Relaxed structures from a DFT study of the ligand transfer F* + B(CH3)3 → CH3* + BF(CH3)2, which hands CH3 to a top Zr atom (originally bonded to 6 F) on β-ZrF4(-111)

They can include metastable forms and reference structures, such as a clean host or a free molecule. Learned potentials proposed many of the starting structures, and made any amorphous part.

A slab (BC3F108H9Zr27), relaxed in r2SCAN+rVV10 with the first 40 atoms held:
148
Lattice="12.5928 0 0 -5.6259 14.2797 0 0 0 27.5" pbc="T T F"
F 6.562 5.092 6
F 6.148 13.282 6.017
F -0.37 8.184 6.238
F 1.135 10.67 6.421
F 6.27 8.835 6.526
F -0.159 4.394 6.559
F 0.443 13.901 6.705
F 3.51 0.959 6.776
F 0.489 1.557 6.794
F 4.364 11.042 6.801
F -3.847 11.376 6.829
F 8.179 2.036 6.931
F 2.119 6.652 6.933
F -2.265 6.295 7.135
F 5.268 2.695 7.272
Zr 12.093 0.12 7.498
Zr 0.02 9.569 7.461
F -1.667 10.677 7.642
F 10.385 1.208 7.726
Zr 5.885 4.556 7.659
F 4.163 5.598 7.713
Zr 5.387 9.849 7.846
Zr 4.942 0.502 7.925
Zr -1.109 5.087 8.024
F 9.955 3.728 8.215
F 3.912 8.376 8.154
F -2.123 13.208 8.306
F -4.617 13.315 8.34
F 6.993 10.913 8.529
F 7.528 3.866 8.616
F 1.436 8.527 8.563
Zr -3.421 11.593 8.655
F 5.202 13.104 8.728
Zr 8.681 2.07 8.759
F 0.542 6.084 8.799
Zr 2.582 6.747 8.757
F -1.248 8.412 8.835
F 6.688 1.378 8.873
F 6.454 6.139 8.859
F 0.396 10.797 9.154
F 6.277 8.592 9.333
F -0.283 3.623 9.376
F -3.404 9.604 9.402
F 8.811 0.096 9.463
F -0.171 0.95 9.476
F 4.403 10.832 9.537
F 0.055 13.415 9.461
F 4.044 1.562 9.573
F 5.016 3.987 9.571
F 2.645 4.79 9.679
F -1.963 6.073 9.758
F 4.333 6.815 10.073
F 8.294 7.268 10.139
F 10.354 2.158 10.174
F -1.764 11.547 10.172
F 2.151 12.138 10.17
F 1.728 2.496 10.368
Zr -2.414 7.992 10.418
Zr 4.074 12.693 10.383
F -4.274 12.039 10.612
Zr 6.248 7.14 10.721
F 7.938 2.642 10.808
Zr 3.616 3.169 10.765
F 1.868 7.261 10.806
Zr 0.135 11.92 10.831
Zr -0.319 2.309 10.959
F -0.481 7.876 11.147
F 5.957 12.763 11.116
F 6.803 5.165 11.227
F 0.796 9.944 11.418
F 5.653 8.984 11.603
F 5.589 2.812 11.657
F -0.847 4.26 11.727
F -2.516 9.365 11.834
F -0.498 13.799 11.841
F 0.292 0.479 11.872
F 3.745 14.077 11.893
F 4.007 11.325 11.994
F 9.231 4.312 12.134
F 3.508 4.618 12.15
F -2.539 6.712 12.136
F 3.451 1.717 12.196
F 3.134 8.927 12.181
F -3.106 13.621 12.311
F 5.049 6.661 12.42
F 7.464 7.393 12.412
F 10.872 1.946 12.515
Zr 7.287 3.626 12.49
Zr 1.078 8.195 12.487
F -0.996 11.43 12.529
F 1.444 12.162 12.478
Zr 7.557 12.764 12.516
F 0.909 2.781 12.642
F 6.296 11.137 13.109
F -3.752 11.179 13.087
F -0.118 6.517 13.19
Zr -1.755 5.159 13.33
Zr 4.73 9.731 13.267
F 8.166 2.012 13.412
F 2.338 6.713 13.376
Zr 4.103 0.045 13.521
F -0.703 8.902 13.556
F 5.582 13.559 13.585
F 5.541 4.237 13.659
F 7.785 5.183 13.846
Zr 9.917 0.726 13.876
F 1.601 9.745 13.861
Zr 4.066 5.737 14.036
Zr -2.095 10.396 14.004
F 9.121 8.754 14.109
F 5.093 1.521 14.228
F 6.462 8.897 14.229
F -4.713 13.257 14.317
F 2.902 13.498 14.27
F 10.117 3.703 14.386
F 2.731 4.018 14.416
F 4.101 8.175 14.352
F 0.265 13.401 14.355
F 2.48 1.139 14.508
F -0.088 4.358 14.453
Zr 7.79 7.239 14.509
F 3.66 10.965 14.5
Zr 1.599 11.795 14.546
F -2.126 12.646 14.477
F 9.8 6.372 14.641
F -0.503 1.562 14.664
Zr 1.141 2.692 14.74
F 5.898 6.441 14.844
F -0.233 10.984 14.951
H 0.986 7.485 15.626
F 9.682 1.114 15.692
F 3.586 5.92 15.849
F -2.579 10.373 15.82
H 2.136 8.765 16.117
F 7.89 7.461 16.365
F 1.911 11.963 16.388
C 1.376 8.066 16.471
F 1.239 2.819 16.611
H 0.529 8.662 16.837
H 0.295 5.553 17.306
B 1.868 7.145 17.648
H 3.944 7.82 17.882
C 1.088 5.835 18.003
H 1.772 4.989 18.11
C 3.076 7.626 18.521
H 0.633 5.953 18.994
H 2.838 8.595 18.976
H 3.38 6.945 19.318

A slab (BC3F108H9Zr27), relaxed in r2SCAN+rVV10 with the first 40 atoms held:
148
Lattice="12.5928 0 0 -5.6259 14.2797 0 0 0 27.5" pbc="T T F"
F 6.562 5.092 6
F 6.148 13.282 6.017
F -0.37 8.184 6.238
F 1.135 10.67 6.421
F 6.27 8.835 6.526
F -0.159 4.394 6.559
F 0.443 13.901 6.705
F 3.51 0.959 6.776
F 0.489 1.557 6.794
F 4.364 11.042 6.801
F -3.847 11.376 6.829
F 8.179 2.036 6.931
F 2.119 6.652 6.933
F -2.265 6.295 7.135
F 5.268 2.695 7.272
Zr 12.093 0.12 7.498
Zr 0.02 9.569 7.461
F -1.667 10.677 7.642
F 10.385 1.208 7.726
Zr 5.885 4.556 7.659
F 4.163 5.598 7.713
Zr 5.387 9.849 7.846
Zr 4.942 0.502 7.925
Zr -1.109 5.087 8.024
F 9.955 3.728 8.215
F 3.912 8.376 8.154
F -2.123 13.208 8.306
F -4.617 13.315 8.34
F 6.993 10.913 8.529
F 7.528 3.866 8.616
F 1.436 8.527 8.563
Zr -3.421 11.593 8.655
F 5.202 13.104 8.728
Zr 8.681 2.07 8.759
F 0.542 6.084 8.799
Zr 2.582 6.747 8.757
F -1.248 8.412 8.835
F 6.688 1.378 8.873
F 6.454 6.139 8.859
F 0.396 10.797 9.154
F 6.277 8.593 9.333
F -0.288 3.621 9.378
F -3.407 9.603 9.399
F 8.812 0.096 9.463
F -0.178 0.947 9.478
F 4.398 10.833 9.534
F 0.049 13.419 9.474
F 4.04 1.568 9.565
F 5.008 3.993 9.564
F 2.638 4.791 9.672
F -1.963 6.071 9.757
F 4.332 6.816 10.073
F 8.292 7.265 10.134
F 10.351 2.157 10.184
F -1.765 11.544 10.17
F 2.147 12.145 10.183
F 1.722 2.497 10.367
Zr -2.418 7.99 10.414
Zr 4.075 12.692 10.382
F -4.273 12.048 10.611
Zr 6.247 7.14 10.719
F 7.933 2.637 10.81
Zr 3.611 3.172 10.763
F 1.87 7.259 10.808
Zr 0.132 11.917 10.835
Zr -0.318 2.308 10.962
F -0.484 7.88 11.143
F 5.956 12.777 11.118
F 6.802 5.166 11.229
F 0.811 9.942 11.428
F 5.582 2.826 11.639
F 5.652 8.989 11.6
F -0.856 4.253 11.727
F -2.528 9.358 11.831
F 0.31 0.483 11.873
F -0.504 13.776 11.864
F 3.731 14.071 11.897
F 4.014 11.327 11.989
F 9.223 4.305 12.138
F 3.506 4.632 12.136
F -2.545 6.707 12.131
F 3.45 1.715 12.185
F 3.126 8.942 12.189
F -3.093 13.623 12.321
F 5.048 6.673 12.42
F 7.464 7.394 12.408
F 10.885 1.929 12.532
Zr 7.275 3.62 12.49
Zr 1.074 8.191 12.486
F -0.99 11.395 12.519
F 1.443 12.136 12.496
Zr -5.028 12.769 12.512
F 0.912 2.793 12.645
F 6.292 11.149 13.114
F -3.766 11.17 13.075
F -0.127 6.512 13.185
Zr -1.764 5.156 13.327
Zr 4.732 9.733 13.264
F 8.167 2.011 13.413
F 2.325 6.725 13.39
Zr 4.11 0.056 13.544
F -0.714 8.893 13.554
F 5.588 13.572 13.588
F 5.535 4.243 13.655
F 7.78 5.18 13.847
Zr 9.895 0.714 13.873
F 1.596 9.676 13.934
Zr 4.063 5.748 14.037
Zr -2.107 10.392 13.999
F 5.201 1.534 14.09
F 9.116 8.75 14.104
F 6.464 8.899 14.224
F -4.702 13.265 14.314
F 2.89 13.491 14.278
F 10.118 3.701 14.389
F 2.748 4.028 14.398
F 4.103 8.181 14.351
F -2.126 12.604 14.443
F 0.258 13.384 14.375
F 2.506 1.17 14.493
F -0.089 4.364 14.452
Zr 7.786 7.236 14.506
F 3.645 10.967 14.488
F 9.796 6.371 14.638
Zr 1.59 11.775 14.557
F -0.469 1.57 14.7
Zr 1.148 2.713 14.742
F 5.897 6.442 14.848
F -0.237 10.964 14.957
F 9.694 1.106 15.693
F 3.577 5.941 15.84
F -2.589 10.366 15.817
F 7.902 7.463 16.361
F 1.905 11.961 16.398
H -1.556 13.992 16.363
H 4.271 1.483 16.524
F 1.309 2.922 16.607
H -4.233 13.988 16.563
C 4.127 0.544 17.075
C -4.08 14.168 17.631
H 5.043 0.423 17.659
B 2.843 0.693 17.976
H 0.629 0.281 18.073
H -3.93 13.164 18.056
C 2.909 1.582 19.262
H 3.792 2.218 19.343
H 2.013 2.194 19.388
H 2.921 0.905 20.127

A slab (CF107H3Zr27), relaxed in r2SCAN+rVV10 with the first 40 atoms held:
138
Lattice="12.5928 0 0 -5.6259 14.2797 0 0 0 27.5" pbc="T T F"
F 6.562 5.092 6
F 6.148 13.282 6.017
F -0.37 8.184 6.238
F 1.135 10.67 6.421
F 6.27 8.835 6.526
F -0.159 4.394 6.559
F 0.443 13.901 6.705
F 3.51 0.959 6.776
F 0.489 1.557 6.794
F 4.364 11.042 6.801
F -3.847 11.376 6.829
F 8.179 2.036 6.931
F 2.119 6.652 6.933
F -2.265 6.295 7.135
F 5.268 2.695 7.272
Zr 12.093 0.12 7.498
Zr 0.02 9.569 7.461
F -1.667 10.677 7.642
F 10.385 1.208 7.726
Zr 5.885 4.556 7.659
F 4.163 5.598 7.713
Zr 5.387 9.849 7.846
Zr 4.942 0.502 7.925
Zr -1.109 5.087 8.024
F 9.955 3.728 8.215
F 3.912 8.376 8.154
F -2.123 13.208 8.306
F -4.617 13.315 8.34
F 6.993 10.913 8.529
F 7.528 3.866 8.616
F 1.436 8.527 8.563
Zr -3.421 11.593 8.655
F 5.202 13.104 8.728
Zr 8.681 2.07 8.759
F 0.542 6.084 8.799
Zr 2.582 6.747 8.757
F -1.248 8.412 8.835
F 6.688 1.378 8.873
F 6.454 6.139 8.859
F 0.396 10.797 9.154
F 6.277 8.59 9.329
F -0.263 3.609 9.35
F -3.405 9.607 9.404
F 8.813 0.096 9.462
F -0.19 0.928 9.49
F 4.405 10.836 9.537
F 0.058 13.41 9.458
F 4.064 1.545 9.594
F 5.002 3.979 9.564
F 2.634 4.785 9.677
F -1.964 6.077 9.751
F 4.333 6.814 10.073
F 8.293 7.268 10.134
F 10.35 2.168 10.175
F -1.762 11.549 10.173
F 2.153 12.141 10.18
F 1.742 2.452 10.321
Zr -2.414 7.992 10.418
Zr 4.079 12.696 10.381
F -4.273 12.052 10.615
Zr 6.248 7.14 10.718
F 7.929 2.633 10.807
Zr 3.603 3.162 10.764
F 1.875 7.263 10.807
Zr 0.137 11.921 10.831
Zr -0.311 2.322 10.947
F -0.477 7.889 11.137
F 5.961 12.809 11.118
F 6.784 5.162 11.227
F 0.8 9.951 11.439
F 5.659 8.991 11.595
F 5.578 2.804 11.653
F -0.911 4.274 11.667
F -2.518 9.371 11.833
F -0.476 13.804 11.842
F 0.332 0.513 11.9
F 3.728 14.079 11.895
F 4.024 11.335 11.988
F 9.206 4.312 12.131
F 3.526 4.638 12.123
F -2.533 6.713 12.127
F 3.43 1.732 12.23
F 3.131 8.948 12.186
F -3.086 13.625 12.321
F 5.05 6.683 12.425
F 7.469 7.389 12.405
F 10.89 1.941 12.519
Zr 7.276 3.621 12.486
Zr 1.079 8.19 12.486
F -1 11.442 12.529
F 1.449 12.141 12.491
Zr -5.029 12.782 12.516
F 0.916 2.904 12.562
F -3.752 11.19 13.087
F 6.303 11.152 13.103
F -0.115 6.529 13.177
Zr -1.751 5.142 13.318
Zr 4.741 9.734 13.26
F 8.159 2.005 13.411
F 2.341 6.723 13.387
Zr 4.127 0.04 13.527
F -0.708 8.906 13.552
F 5.586 13.57 13.576
F 5.543 4.232 13.656
F 7.775 5.181 13.848
Zr 9.904 0.723 13.859
F 1.605 9.678 13.936
Zr 4.071 5.733 14.03
Zr -2.099 10.397 13.998
F 9.124 8.752 14.104
F 5.142 1.515 14.203
F 6.474 8.899 14.216
F -4.706 13.269 14.32
F 2.9 13.498 14.278
F 10.102 3.692 14.376
F 2.797 3.988 14.38
F -0.098 4.346 14.366
F 4.106 8.201 14.36
F 0.274 13.39 14.363
Zr 7.794 7.232 14.5
F 3.657 10.975 14.484
Zr 1.606 11.777 14.55
F -2.117 12.646 14.486
F 2.545 1.118 14.597
F 9.8 6.364 14.625
F -0.432 1.542 14.652
Zr 1.19 2.672 14.696
F 5.895 6.443 14.845
F -0.229 10.976 14.947
F 9.731 1.109 15.684
F 3.562 5.927 15.831
F -2.578 10.372 15.816
F 7.904 7.454 16.357
F 1.91 11.965 16.393
C 1.085 3.25 16.796
H 1.469 4.254 16.991
H 0.068 3.174 17.19
H 1.715 2.533 17.345

A slab (BC3F108H9Zr27), relaxed in r2SCAN+rVV10 with the first 40 atoms held:
148
Lattice="12.5928 0 0 -5.6259 14.2797 0 0 0 27.5" pbc="T T F"
F 6.562 5.092 6
F 6.148 13.282 6.017
F -0.37 8.184 6.238
F 1.135 10.67 6.421
F 6.27 8.835 6.526
F -0.159 4.394 6.559
F 0.443 13.901 6.705
F 3.51 0.959 6.776
F 0.489 1.557 6.794
F 4.364 11.042 6.801
F -3.847 11.376 6.829
F 8.179 2.036 6.931
F 2.119 6.652 6.933
F -2.265 6.295 7.135
F 5.268 2.695 7.272
Zr 12.093 0.12 7.498
Zr 0.02 9.569 7.461
F -1.667 10.677 7.642
F 10.385 1.208 7.726
Zr 5.885 4.556 7.659
F 4.163 5.598 7.713
Zr 5.387 9.849 7.846
Zr 4.942 0.502 7.925
Zr -1.109 5.087 8.024
F 9.955 3.728 8.215
F 3.912 8.376 8.154
F -2.123 13.208 8.306
F -4.617 13.315 8.34
F 6.993 10.913 8.529
F 7.528 3.866 8.616
F 1.436 8.527 8.563
Zr -3.421 11.593 8.655
F 5.202 13.104 8.728
Zr 8.681 2.07 8.759
F 0.542 6.084 8.799
Zr 2.582 6.747 8.757
F -1.248 8.412 8.835
F 6.688 1.378 8.873
F 6.454 6.139 8.859
F 0.396 10.797 9.154
F 6.277 8.592 9.332
F -0.288 3.621 9.378
F -3.407 9.603 9.399
F 8.813 0.097 9.464
F -0.178 0.947 9.478
F 4.398 10.833 9.534
F 0.048 13.421 9.477
F 4.039 1.568 9.564
F 5.007 3.994 9.563
F 2.637 4.79 9.671
F -1.963 6.071 9.757
F 4.332 6.816 10.073
F 8.292 7.265 10.132
F 10.351 2.158 10.185
F -1.765 11.543 10.17
F 2.147 12.145 10.182
F 1.721 2.496 10.367
Zr -2.418 7.99 10.413
Zr 4.076 12.692 10.382
F -4.272 12.051 10.611
Zr 6.247 7.14 10.719
F 7.932 2.636 10.81
Zr 3.611 3.172 10.763
F 1.87 7.257 10.808
Zr 0.133 11.916 10.836
Zr -0.318 2.307 10.963
F -0.485 7.882 11.142
F 5.956 12.777 11.12
F 6.802 5.166 11.229
F 0.818 9.94 11.425
F 5.581 2.827 11.636
F 5.653 8.99 11.599
F -0.856 4.252 11.727
F -2.53 9.357 11.83
F 0.309 0.483 11.873
F -0.509 13.77 11.869
F 3.731 14.069 11.898
F 4.014 11.325 11.988
F 9.223 4.303 12.137
F 3.508 4.634 12.133
F -2.547 6.707 12.13
F 3.45 1.716 12.186
F 3.127 8.939 12.19
F -3.094 13.627 12.325
F 5.05 6.675 12.42
F 7.465 7.393 12.407
F 10.886 1.929 12.534
Zr 7.273 3.619 12.49
Zr 1.074 8.19 12.484
F -0.985 11.383 12.515
F 1.443 12.137 12.496
Zr -5.028 12.769 12.515
F 0.913 2.793 12.646
F -3.769 11.167 13.071
F 6.289 11.15 13.117
F -0.127 6.51 13.179
Zr -1.766 5.157 13.324
Zr 4.733 9.732 13.263
F 8.168 2.011 13.412
F 2.323 6.724 13.391
Zr 4.109 0.058 13.55
F -0.713 8.89 13.553
F 5.59 13.574 13.589
F 5.535 4.244 13.653
F 7.781 5.179 13.846
Zr 9.894 0.712 13.873
F 1.595 9.675 13.933
Zr 4.064 5.752 14.036
Zr -2.108 10.388 13.996
F 5.221 1.533 14.068
F 9.113 8.749 14.1
F 6.464 8.898 14.224
F -4.699 13.264 14.317
F 2.889 13.489 14.279
F 10.117 3.703 14.39
F 2.747 4.033 14.395
F 4.104 8.176 14.351
F -2.126 12.591 14.431
F 0.256 13.381 14.379
F 2.511 1.177 14.496
F -0.09 4.367 14.453
Zr 7.786 7.234 14.505
F 3.644 10.964 14.488
F 9.797 6.372 14.638
Zr 1.587 11.773 14.557
F -0.465 1.572 14.703
Zr 1.148 2.719 14.742
F 5.899 6.441 14.847
F -0.237 10.96 14.958
F 9.694 1.106 15.692
F 3.581 5.94 15.841
F -2.588 10.358 15.815
H -1.58 13.956 16.295
F 7.903 7.463 16.36
F 1.904 11.96 16.398
H 4.357 1.435 16.469
F 1.314 2.926 16.607
H -4.24 14.033 16.607
C 4.168 0.5 17.01
H 5.09 0.315 17.57
C -4.027 14.189 17.668
B 2.919 0.699 17.949
H -3.862 13.173 18.058
H 0.71 0.3 18.167
C 3.048 1.622 19.206
H 3.942 2.246 19.235
H 2.165 2.25 19.347
H 3.083 0.97 20.09

A slab (BC3F108H9Zr27), relaxed in r2SCAN+rVV10 with the first 40 atoms held:
148
Lattice="12.5928 0 0 -5.6259 14.2797 0 0 0 27.5" pbc="T T F"
F 6.562 5.092 6
F 6.148 13.282 6.017
F -0.37 8.184 6.238
F 1.135 10.67 6.421
F 6.27 8.835 6.526
F -0.159 4.394 6.559
F 0.443 13.901 6.705
F 3.51 0.959 6.776
F 0.489 1.557 6.794
F 4.364 11.042 6.801
F -3.847 11.376 6.829
F 8.179 2.036 6.931
F 2.119 6.652 6.933
F -2.265 6.295 7.135
F 5.268 2.695 7.272
Zr 12.093 0.12 7.498
Zr 0.02 9.569 7.461
F -1.667 10.677 7.642
F 10.385 1.208 7.726
Zr 5.885 4.556 7.659
F 4.163 5.598 7.713
Zr 5.387 9.849 7.846
Zr 4.942 0.502 7.925
Zr -1.109 5.087 8.024
F 9.955 3.728 8.215
F 3.912 8.376 8.154
F -2.123 13.208 8.306
F -4.617 13.315 8.34
F 6.993 10.913 8.529
F 7.528 3.866 8.616
F 1.436 8.527 8.563
Zr -3.421 11.593 8.655
F 5.202 13.104 8.728
Zr 8.681 2.07 8.759
F 0.542 6.084 8.799
Zr 2.582 6.747 8.757
F -1.248 8.412 8.835
F 6.688 1.378 8.873
F 6.454 6.139 8.859
F 0.396 10.797 9.154
F 6.277 8.593 9.333
F -0.288 3.621 9.378
F -3.407 9.603 9.399
F 8.813 0.096 9.464
F -0.178 0.948 9.478
F 4.398 10.833 9.533
F 0.049 13.42 9.474
F 4.039 1.569 9.565
F 5.007 3.995 9.564
F 2.638 4.792 9.673
F -1.963 6.07 9.757
F 4.332 6.816 10.072
F 8.292 7.265 10.133
F 10.35 2.158 10.184
F -1.765 11.543 10.171
F 2.148 12.144 10.181
F 1.721 2.498 10.367
Zr -2.419 7.989 10.413
Zr 4.076 12.692 10.382
F -4.272 12.05 10.61
Zr 6.248 7.139 10.719
F 7.931 2.636 10.811
Zr 3.611 3.174 10.763
F 1.869 7.259 10.809
Zr 0.134 11.916 10.835
Zr -0.319 2.308 10.963
F -0.486 7.882 11.143
F 5.957 12.774 11.118
F 6.805 5.166 11.228
F 0.817 9.94 11.426
F 5.581 2.828 11.637
F 5.65 8.988 11.6
F -0.855 4.253 11.727
F -2.531 9.356 11.831
F 0.307 0.482 11.872
F -0.508 13.771 11.864
F 3.733 14.07 11.897
F 4.014 11.325 11.988
F 9.224 4.302 12.137
F 3.504 4.631 12.139
F -2.547 6.706 12.131
F 3.45 1.715 12.185
F 3.126 8.941 12.192
F -3.096 13.628 12.321
F 5.051 6.669 12.418
F 7.465 7.395 12.408
F 10.884 1.93 12.532
Zr 7.274 3.62 12.491
Zr 1.072 8.191 12.486
F -0.984 11.384 12.517
F 1.445 12.136 12.496
Zr -5.029 12.768 12.512
F 0.912 2.79 12.646
F 6.29 11.149 13.115
F -3.769 11.167 13.068
F -0.128 6.512 13.183
Zr -1.766 5.155 13.326
Zr 4.732 9.732 13.264
F 8.168 2.01 13.413
F 2.322 6.723 13.392
Zr 4.109 0.059 13.544
F -0.715 8.892 13.555
F 5.588 13.572 13.588
F 5.535 4.246 13.653
F 7.782 5.18 13.845
Zr 9.896 0.714 13.874
F 1.593 9.677 13.934
Zr 4.064 5.752 14.038
Zr -2.109 10.392 13.996
F 5.212 1.535 14.076
F 9.114 8.751 14.104
F 6.463 8.899 14.226
F 4.107 8.168 14.346
F -4.7 13.262 14.315
F 2.89 13.49 14.278
F 10.117 3.701 14.39
F 2.747 4.027 14.404
F -2.127 12.592 14.423
F 0.256 13.383 14.374
F 2.51 1.172 14.497
F -0.09 4.364 14.453
Zr 7.787 7.235 14.506
F 3.644 10.962 14.488
F 9.798 6.372 14.638
Zr 1.586 11.776 14.557
F -0.469 1.569 14.697
Zr 1.147 2.714 14.744
F 5.9 6.441 14.848
F -0.239 10.965 14.963
F 9.698 1.104 15.694
F 3.581 5.942 15.843
F -2.595 10.374 15.815
H -1.615 13.88 16.293
F 7.903 7.462 16.361
F 1.91 11.962 16.397
H 4.36 1.348 16.499
F 1.298 2.913 16.61
H -4.27 14.014 16.595
C 4.15 0.406 17.022
H 5.067 0.191 17.579
C -4.057 14.138 17.661
B 2.904 0.617 17.961
H -3.908 13.108 18.022
H 0.687 0.25 18.169
C 3.032 1.531 19.224
H 3.97 2.081 19.312
H 2.198 2.236 19.284
H 2.935 0.901 20.118
